Computed values

Compound  Symmetry  Case  Functional  Remark  Defect formation energy [eV]
BaSrPt2As2  P-3m1  neutral Pt vacancy, 24-atom cell, from the pure elements  DFT (PBEsol)  -  1.11
orthorhombic PdSe2  Pbca  neutral Se-on-Pd antisite, 24-atom cell, Pd-rich  r2SCAN meta-GGA  doubtful: it includes the strain energy of another functional's geometry  2.44
rhombohedral Cd<sub>2</sub>SeTe  R3m  neutral Se-on-Te antisite defect, in-plane biaxial strain of -1.2%, (0001) orientation (pseudocubic {111}), 28-atom simulation cell, elemental phases as reference  DFT (PBE)  -  -0.42
monoclinic gallium aluminum phosphide GaAl<sub>4</sub>P<sub>5</sub>  Cm  neutral Al vacancy (site 3 of 4), 30-site supercell, all Δμ = 0 relative to the elemental phases  DFT (PBE)  doubtful  5.07
orthorhombic niobium tungsten iridium oxide NbWIr<sub>2</sub>O<sub>8</sub>  Cmmm  neutral O vacancy (next to 2 Ir and 1 Nb), 24-site supercell, all Δμ = 0 relative to the elemental phases  optB88-vdW  doubtful: it includes the strain energy of another functional's geometry  3.95
rhombohedral gallium aluminum arsenide Ga<sub>5</sub>AlAs<sub>6</sub>  R3  neutral Ga-on-Al antisite defect, 48-site supercell, all Δμ = 0 relative to the elemental phases  MACE-MPA-0 (machine-learned potential)  -  0.28
GeSi2  C2/m  neutral Si vacancy (next to 2 Ge and 2 Si), 36-atom cell, Ge-rich  MACE-MPA-0 (machine-learned potential)  -  2.32
cubic thorium scandium arsenide ThSc<sub>3</sub>As<sub>4</sub>  Pm-3m  neutral As vacancy (next to 4 Sc and 2 Th), 32-site supercell, all Δμ = 0 relative to the elemental phases  DFT (PBEsol)  -  3.22